{"compound": "Fe4Co", "space_group": "P-3m1", "system": "(0001) surface, 19.2 Å film", "method": "PBEsol", "vacuum work function [eV]": 5.33}